First-principles data

1. GaN with an a-Si0.8Mg0.2O1.8 overlayer: r2SCAN meta-GGA (remark: a learned potential made the glass) insulator density 2.245 g/cm^3, high-frequency dielectric constant of the insulator 2.160
2. GaAs with an a-Ta2O5 overlayer: dielectric-dependent PBE0 (remark: a learned potential made the glass; this method failed its lab check) theoretical E_g (insulator) 5.679 eV
3. 1L HfS2/NiSi2(110): r2SCAN+rVV10 unrelaxed work of adhesion 0.344 J/m², sheet-to-surface distance 3.141 Å, contact work function 4.958 eV, sheet-induced vacuum level shift 0.247 eV
4. GaN with an a-Mg0.6Ti0.4O1.4 overlayer: dielectric-dependent PBE0 (remark: a learned potential made the glass) theoretical E_g (insulator) 5.850 eV
5. 1L phosphorene/Ag(111): r2SCAN+rVV10 with HSE06 band edges (remark: this method failed a lab check: a barrier's change between two contacts, against spectra) n-type barrier height 0.445 eV, p-type barrier height 1.072 eV
6. α-FeSi2/CdZnTe2(110) Schottky contact: r2SCAN with HSE06 band edges (remark: this method failed a lab check: a barrier's change between two contacts on one III–V crystal; this method failed a lab check: a barrier's change between two nitrides or other such compounds on Si or Ge) n-type barrier height 0.63 eV, p-type barrier height 0.85 eV
7. F-43m CdS(110) on Pm-3m Sr3BiN(110): r2SCAN+rVV10 with HSE06 band edges valence band lineup (film measured from the substrate) -2.03 eV, conduction band lineup (film measured from the substrate) -0.64 eV
8. MgGeAs2(110) (I-42d)/La2O3(110) (Ia-3) stack: r2SCAN+rVV10 work of separation 1.31 J/m², shortest interatomic distance across the interface 1.83 Å, interface dipole potential step ΔV 2.68 eV
9. film of Si2CN4(100) (Aea2) on AgInSe2(110) (I-42d): r2SCAN+rVV10 with HSE06 band edges valence band lineup (film measured from the substrate) -1.11 eV, conduction band lineup (film measured from the substrate) 3.77 eV
10. Th(100) (Fm-3m)/HgI2(001) (P42/nmc) stack: r2SCAN+rVV10 shortest interatomic distance across the interface 3.25 Å, interface dipole potential step ΔV -0.83 eV
11. Cu6Sn5(001) (C2/c) on K2PdCl4(201) (P4/mmm): r2SCAN+rVV10 with HSE06 band edges (remark: this method failed a lab check: a barrier's change between two metals on one substrate) n-type barrier height 0.58 eV, p-type barrier height 2.47 eV
12. P-6m2 MoP(10-11) on P42/mnm TiO2(100): r2SCAN+rVV10 shortest interatomic distance across the interface 2.04 Å, interface dipole potential step ΔV -0.96 eV
13. Ir(100) (Fm-3m) on MgO(100) (Fm-3m): r2SCAN+rVV10 with HSE06 band edges (remark: this method failed a lab check: a barrier's change between two metals on one substrate) n-type barrier height 3.97 eV, p-type barrier height 2.72 eV
14. PdSi(011) (Pnma)/TbHg(110) (Pm-3m) stack: r2SCAN+rVV10 work of separation 2.47 J/m², shortest interatomic distance across the interface 2.63 Å, contact potential V_c 1.17 eV
15. In/AlP(001) Schottky contact: r2SCAN with HSE06 band edges (remark: this method failed a lab check: a barrier's change between two contacts on one III–V crystal; this method failed a lab check: a barrier's change between two nitrides or other such compounds on Si or Ge) n-type barrier height 0.99 eV, p-type barrier height 1.27 eV
16. InGaAs2(112) (P-4m2) [zincblende (110)]/HoAuSn(110) (F-43m) stack: r2SCAN+rVV10 work of separation 1.42 J/m², shortest interatomic distance across the interface 2.65 Å, interface dipole potential step ΔV 0.43 eV
17. I4/mmm In(101) on R3m MoS2(0001): r2SCAN+rVV10 with HSE06 band edges (remark: this method failed a lab check: a barrier's change between two metals on one substrate) n-type barrier height 0.36 eV, p-type barrier height 1.05 eV
18. Zr3O(0001) (R-3c)/Ta2O5(100) (C2/c) stack: r2SCAN+rVV10 (remark: this method failed a lab check: work of separation) work of separation 3.10 J/m²
19. Ge3N4(10-10) (P31c)/InAs(110) (F-43m) stack: r2SCAN+rVV10 work of separation 1.25 J/m², shortest interatomic distance across the interface 1.87 Å, interface dipole potential step ΔV 0.13 eV
20. Mo2N(100) (I41/amd)/YNi2(111) (Fd-3m) stack: r2SCAN+rVV10 work of separation 3.03 J/m², shortest interatomic distance across the interface 1.87 Å, contact potential V_c 0.63 eV
21. La2Si2O7(001) (P21/c)/CaGa4O7(100) (C2/c) stack: r2SCAN+rVV10 work of separation 2.17 J/m², shortest interatomic distance across the interface 1.85 Å, interface dipole potential step ΔV -0.02 eV
22. SrZrO3(001) (Pnma)/NiAl(110) (Pm-3m) stack: r2SCAN+rVV10 (remark: this method missed its lab check) out-of-plane electronic dielectric constant of the film 4.28
23. Au(111) (Fm-3m)/TiO2(110) (P42/mnm) stack: r2SCAN+rVV10 (remark: this method failed a lab check: work of separation) work of separation 0.57 J/m²
24. TaN(10-10) (P-6m2) on As2Se3(010) (P21/c): r2SCAN+rVV10 with HSE06 band edges (remark: this method failed a lab check: a barrier's change between two metals on one substrate) n-type barrier height 1.30 eV, p-type barrier height 0.67 eV